Computed values

formula; symmetry; theory; result
CH₆CaN₂O₁₀Re₂; P1̄; r2SCAN+rVV10; "electron mass within layers 17 m_e; electron density of states mass 11 m_e; effective density of conduction states at 300 K 8.6e+20 per cm³; distance to the next conduction band 0.01 eV; hole mass within layers 41 m_e; hole density of states mass 19 m_e"
BaNiSc2S4; Cmcm; r2SCAN; volume 20 Å³ per atom
Ag₅Ga₂Sr; Immm; r2SCAN; "quadrupole coupling size (Ga) 22.7 MHz; highest NQR line (Ga) 12.4 MHz"
K₃NpO₈; P2₁/c; r2SCAN; "mean Bader basin volume (K) 20.0 Å³; mean Bader basin volume (Np) 14.2 Å³; mean Bader basin volume (O) 16.6 Å³"
ordered BaCuAs₀.₅P₀.₅; P6̄m2; r2SCAN; "interband ε2 (3 eV) 8.8; interband ε2 (5 eV) 6.8"
ordered Ta₀.₅Nb₀.₅W₀.₅Mo₀.₅; P4mm; r2SCAN; "nearest neighbours (Nb–Mo) 2.78 Å; nearest neighbours (Nb–W) 2.79 Å; nearest neighbours (Ta–Mo) 2.79 Å"
B₄MgSc; Immm; r2SCAN; "nearest neighbours (B–B) 1.78 Å; nearest neighbours (Mg–B) 2.48 Å; nearest neighbours (Sc–B) 2.50 Å"
Al₃PdSn₂Y₃; P6̄2m; r2SCAN; "colour CIELAB (L*) 75; colour CIELAB (a*) 1; colour CIELAB (b*) -3; colour CIELAB (C*) 3"
NdGa2; P6/mmm; r2SCAN; "mean Bader charge (Nd) 1.47 e; mean Bader charge (Ga) -0.74 e"
SrAu3Ge; P4/nmm; r2SCAN; "reflectance (450 nm) 53 %; reflectance (550 nm) 60 %; reflectance (633 nm) 61 %; reflectance (650 nm) 61 %"
In₅Mg₃; I4/mmm; r2SCAN; resistivity times mean free path along worst axis 10.8 ×10⁻¹⁶ Ω m²
Mn3In2F8; C2/m; r2SCAN+U+rVV10; largest spin moment within a sphere 4.25 μB
Ag₂BiSc; P4/mmm; r2SCAN; "unscreened plasma energy of free electrons 4.09 eV; least unscreened plasma energy over polarisations 3.06 eV; lowest plasmon 11.85 eV; plasmonic quality −ε1/ε2 at 633 nm 0.14; sunlight absorbed by an opaque piece 43 %; daylight through a 10 nm film 25 %"
Hf4C2SeS; P-6m2; r2SCAN; band centre from the Fermi level (filled shells, S 3p) -5.66 eV
monoclinic samarium oxymolybdate; -; r2SCAN; "electron mass (at 8° from c) 4.2 m_e; electron mass (at 8° from the normal to the bc plane) 22 m_e; electron mass (along b) 31 m_e"
AgNa₃S₆U₂; C2/m; r2SCAN; volume 23 Å³ per atom
IrZn8Ga2; C2/m; r2SCAN; "mean Bader basin volume (Ir) 20.5 Å³; mean Bader basin volume (Zn) 14.4 Å³; mean Bader basin volume (Ga) 16.3 Å³"
Mg3Zn4Ga4; Immm; r2SCAN; "colour CIELAB (L*) 89; colour CIELAB (a*) -2; colour CIELAB (b*) 1; colour CIELAB (C*) 2"
Mg₂Sr₃Zn₄; C2/m; r2SCAN; "interband ε2 (0.5 eV) 104; interband ε2 (0.75 eV) 55; interband ε2 (1 eV) 36; interband ε2 (1.25 eV) 26; interband ε2 (1.5 eV) 17; interband ε2 (2 eV) 12"
Br₄GdH₂Sc; P6̄m2; r2SCAN+rVV10; net magnetic moment 0.0 μB per atom
Ga₂LaNi; Cmmm; r2SCAN; "width of hyperbolic range 0.00 eV; mean interband ε2 from 800 to 2500 nm 28"
half-Heusler CoNbSb; F4̄3m; r2SCAN; "absorption of a small sphere in water (400 to 700 nm) 7.4 μm²/μm³; absorption of a small sphere in water (700 to 1350 nm) 2.4 μm²/μm³"
Re₃Sc₂Si₄; P4₁2₁2; r2SCAN; "nearest neighbours (Re–Si) 2.41 Å; nearest neighbours (Sc–Si) 2.70 Å"
Co₂In₃La₈; Pmn2₁; r2SCAN; formation energy -0.4 eV per atom